Computed values

Compound, Case, Method, Remark, Result
interface between In₀.₅Al₀.₅P and the In₀.₅Ga₀.₅P(001) substrate, -, r2SCAN, -, valence band offset (In0.5Al0.5P less In0.5Ga0.5P) -0.23 eV; conduction band offset (In0.5Al0.5P less In0.5Ga0.5P) 0.32 eV
WIr₃/InAs(100) Schottky contact, -, r²SCAN with HSE06 band edges, this method failed its lab check, electron barrier -0.29 eV; hole barrier 0.54 eV
I4/mmm BaO2(001) on F-43m InP(100), -, r²SCAN+rVV10 with HSE06 band edges, -, valence offset (film less substrate) -1.34 eV; conduction offset (film less substrate) 1.14 eV
"BaHf₀.₂₅Ti₀.₇₅O₃/BiScO₃ heterojunction, coherently strained to (001)-oriented GdScO₃", -, a dielectric-dependent hybrid + spin-orbit coupling, this method failed a lab check: barrier for electrons, electron barrier from the first layer into the second 1.040 eV
monoclinic ScTaO₄(010) contacted by rock-salt InTe(100), -, r²SCAN+rVV10 with HSE06 band edges, this method failed a lab check: a barrier's change between two metals on one substrate, electron barrier 2.02 eV; hole barrier 3.77 eV
hexagonal VB₂(101̄1) on a cubic PbTe(111) substrate, -, r²SCAN+rVV10, this method failed a lab check: work of separation, work of separation 0.65 J/m²
Sn(100)/TiSi(001) interface, -, r²SCAN+rVV10, -, work of separation 1.64 J/m²; work of adhesion (at most twice the metal's surface energy) 1.19 J/m²; contact angle 0 degrees; spacing 2.07 Å
"Al₂O₃ with a crystalline MoWC₂ overlayer, with 4.5 interfacial O atoms per nm²", -, r2SCAN, a learned potential made the glass; this method failed its lab check, effective work function 4.404 eV
B in place of Si at the interface of CaF2 on Si(111), 1.95×10¹⁴ per cm², HSE06, an idealized interface; this method failed its lab check, "energy relative to the main interface site (in place of Si, in the interior of Si) -0.02 eV; energy relative to the main interface site (in place of Si, in the third atomic layer of Si) 0.00 eV"
SiO₂ with a Pt₃V overlayer, -, r2SCAN, a learned potential made the glass, effective work function 4.861 eV; work function of the parted electrode 5.028 eV; unrelaxed work of separation 0.511 J/m²
ZrO₂ with a Mo₃Pt overlayer, -, r2SCAN, a learned potential made the glass, work function of the parted electrode 4.167 eV; unrelaxed work of separation 2.714 J/m²
cubic BaZrO₃(100) on a cubic TiC(100) substrate, -, r²SCAN+rVV10, it rests on a soft mode; an idealized interface; this method failed its lab check, inverse interface capacitance with relaxed ions 1.2 m²/F; added equivalent oxide thickness with relaxed ions 0.4 Å
orthorhombic GeAsSe(001)/tetragonal Cu₂ZnGeS₄(001) interface, -, r²SCAN+rVV10 with HSE06 band edges, -, valence offset (film less substrate) -1.13 eV; conduction offset (film less substrate) -0.51 eV
hexagonal InN(101̄0)/trigonal CaCd₂Sb₂(101̄1) interface, -, r²SCAN+rVV10 with HSE06 band edges, -, valence offset (film less substrate) -1.28 eV; conduction offset (film less substrate) -1.17 eV
Al₂O₃ with a Cd₃Rh overlayer, -, r2SCAN, a learned potential made the glass; this method failed a lab check: effective work function on HfO₂, effective work function 3.808 eV
Pmmn TaNi3(001) on P63/mmc MoSe2(0001), -, r²SCAN+rVV10, this method failed a lab check: work of separation, work of separation 1.24 J/m²
Ag(001) on Pt2Si(101) (ThH2 structure), -, r²SCAN+rVV10, -, work of separation 2.33 J/m²; work of adhesion (at most twice the metal's surface energy) 2.33 J/m²; contact angle 37 degrees; spacing 2.09 Å
W2B on Si(111), -, r2SCAN, -, interface energy 1.64 J/m²
vertical WS₂/WSeTe heterostructure of monolayers, -, r²SCAN+rVV10 with HSE06 band edges, -, electron barrier from the lower sheet into the upper -0.593 eV
CoSi/Si(100) Schottky contact, -, r2SCAN, -, interface energy 1.53 J/m²
R-3m B6P(10-11) on Fm-3m MgO(100), -, r²SCAN+rVV10 with HSE06 band edges, -, valence offset (film less substrate) -0.68 eV; conduction offset (film less substrate) -4.17 eV
hexagonal TaS₂(0001) on a tetragonal NbPd₃(001) substrate, -, r²SCAN+rVV10, -, work of separation 2.50 J/m²; shortest distance across 2.37 Å; contact potential 1.26 eV
cubic Sc₂O₃(100) on a cubic PbS(100) substrate, -, r²SCAN+rVV10, -, work of separation 0.81 J/m²; shortest distance across 2.24 Å; interface dipole -0.08 eV
monoclinic Pt₆Si₅(001) on a tetragonal SrAu₂O₄(100) substrate, -, r²SCAN+rVV10, this method failed a lab check: work of separation, work of separation 4.71 J/m²